Computed values

We ran r2SCAN-D4//ωB97X-D3(BJ) on the gas-phase ion-pair formation e⁻ + SH(OMe) → S(OMe)⁺ + H⁻ + e⁻ (remark: not checked against measurements) and found that its thermochemical onset at 0 K is 11.24 eV.